DFT results

1. Cu3FeSe2S2 in #111, superlattice with a 2 + 2 repeat: HSE06 mean density of states in a window of roughly ±0.4 eV centred on E_F 0.355 states/eV per atom, DOS spin polarization near E_F 83.91 %, largest atomic spin magnetic moment 3.514 μB
2. AlAg in #187, superlattice with a 1 + 1 repeat: GGA-PBEsol mean density of states in a window of roughly ±0.4 eV centred on E_F 0.255 states/eV per atom, isotropic shear modulus μ (Hill approximation) 36.42 GPa, Young's modulus (Voigt–Reuss–Hill average) 98.08 GPa, isotropic Poisson ratio (VRH) 0.347, polycrystalline longitudinal sound velocity 4.738 km/s, S-wave velocity of the polycrystalline material 2.296 km/s
3. Hf2ZnN in R-3m: SCAN mean density of states in a window of roughly ±0.4 eV centred on E_F 0.370 states/eV per atom
4. PdTeSe in #156, superlattice with a 1 + 1 repeat: optB88-vdW mean density of states in a window of roughly ±0.4 eV centred on E_F 0.459 states/eV per atom, isotropic shear modulus μ (Hill approximation) 21.43 GPa, Young's modulus (Voigt–Reuss–Hill average) 57.01 GPa, isotropic Poisson ratio (VRH) 0.330, polycrystalline longitudinal sound velocity 3.398 km/s, S-wave velocity of the polycrystalline material 1.710 km/s
5. TiRh4ZnCdAl in #123, superlattice with a 1 + 1 repeat: WC mean density of states in a window of roughly ±0.4 eV centred on E_F 0.279 states/eV per atom
6. MgZrCo2Ni2 in #115, superlattice with a 2 + 2 repeat: r²SCAN mean density of states in a window of roughly ±0.4 eV centred on E_F 0.716 states/eV per atom, DOS spin polarization near E_F -26.87 %, largest atomic spin magnetic moment 1.595 μB
7. VZnAlGa in #25, superlattice with a 2 + 2 repeat: MS-PBEl mean density of states in a window of roughly ±0.4 eV centred on E_F 0.546 states/eV per atom
8. LaNiGe2 in Cmcm: HSE06 mean density of states in a window of roughly ±0.4 eV centred on E_F 0.330 states/eV per atom
9. ordered Zr0.5Ti0.5Si2 in #38, superlattice with a 1 + 1 repeat: LAK mean density of states in a window of roughly ±0.4 eV centred on E_F 0.249 states/eV per atom
10. TiIrRhZn in #216: OFR2 (remark: doubtful: the average over energy may be far from the value at the Fermi level itself, and can even change the other way) mean density of states in a window of roughly ±0.4 eV centred on E_F 0.258 states/eV per atom
11. Ta4Nb2Mo3W3 in #166, superlattice with a 2 + 2 repeat: MVS mean density of states in a window of roughly ±0.4 eV centred on E_F 0.573 states/eV per atom
12. LaZrP2 in #166: HSE06 mean density of states in a window of roughly ±0.4 eV centred on E_F 0.315 states/eV per atom
13. Nb6GeSb in #115, superlattice with a 2 + 2 repeat: GGA-PBEsol mean density of states in a window of roughly ±0.4 eV centred on E_F 0.934 states/eV per atom, isotropic shear modulus μ (Hill approximation) 78.70 GPa, Young's modulus (Voigt–Reuss–Hill average) 207.3 GPa, isotropic Poisson ratio (VRH) 0.317, polycrystalline longitudinal sound velocity 5.706 km/s, S-wave velocity of the polycrystalline material 2.954 km/s
14. YInN in P3m1, 2 + 2 superlattice: LAK mean density of states in a window of roughly ±0.4 eV centred on E_F 0.392 states/eV per atom
15. Ni2In3 in #164: r²SCAN mean density of states in a window of roughly ±0.4 eV centred on E_F 0.324 states/eV per atom
16. ZnPbBi2 in #123: r²SCAN mean density of states in a window of roughly ±0.4 eV centred on E_F 0.507 states/eV per atom